Simulation summary

RPBE//r²SCAN+rVV10 predicts that Ge(111), with one H on each top Ge atom, after adsorbing 1.6 HF per nm² (1.25 nm² cell) (remark: a rebuilt layer, which a real surface needn't reach; r2SCAN+rVV10 missed its lab check on level shifts) has a shift of the vacuum level from the unmodified surface (against the potential deep in the slab) of 0.56 eV.

rev-vdW-DF2//r²SCAN+rVV10 predicts that 4H-SiC(000-1) terminated by one H per top-layer C atom, after adsorption of 8.1 H nm⁻² (0.98 nm² cell) (remark: a rebuilt layer, which a real surface needn't reach; on the hexagonally stacked one of this polytype's two terraces; r2SCAN+rVV10 missed its lab check on level shifts) has a shift of the vacuum level from the unmodified surface (against the potential deep in the slab) of 0.57 eV.

HSE06//r²SCAN+rVV10 gives free-OH-terminated a-SiO2 with 0.7 HCl/nm² adsorbed (rearranged structure) (1.45 nm² cell) (remark: a rebuilt layer, which a real surface needn't reach; one patch of a glass that a learned potential made) a shift of the vacuum level from the unmodified surface (against the potential deep in the slab) of 0.04 eV.

r²SCAN+rVV10 predicts that H-terminated diamond(100)-(2×1), one H per dimer atom, at an adsorbed HCl density of 2.0 per nm² (1.01 nm² cell) (remark: a rebuilt layer, which a real surface needn't reach; this method missed its lab check on level shifts) has a shift of the vacuum level from the unmodified surface (against the potential deep in the slab) of 0.71 eV.

HSE06//r²SCAN+rVV10 gives reconstructed amorphous Si3N4 containing F and NH, after uptake of 0.9 HF per nm² (1.16 nm² cell) (remark: a rebuilt layer, which a real surface needn't reach; one patch of a glass that a learned potential made) a shift of the vacuum level from the unmodified surface (against the potential deep in the slab) of -0.13 eV.

r²SCAN+rVV10 predicts that initially bare InP(110), after adsorbing 16.3 F per nm² (1.47 nm² cell) (remark: a rebuilt layer, which a real surface needn't reach; this method missed its lab check on level shifts) has a shift of the vacuum level from the unmodified surface (against the potential deep in the slab) of 0.77 eV.

r²SCAN+rVV10 gives AlN(0001), with three F for every four top Al atoms, after replacing 1.0 N per nm² by 3 F each (1.00 nm² cell) (remark: a rebuilt layer, which a real surface needn't reach; the polar slab has an unscreened field) a shift of the vacuum level from the unmodified surface (against the potential deep in the slab) of 0.50 eV.

rev-vdW-DF2//r²SCAN+rVV10 predicts that (1-102)-oriented α-phase Al2O3 (initially adsorbate-free) with 2 Cl substituted per O removed, at 1.6 O removed per nm² (1.22 nm² cell) (remark: a rebuilt layer, which a real surface needn't reach) has a shift of the vacuum level from the unmodified surface (against the potential deep in the slab) of 0.90 eV.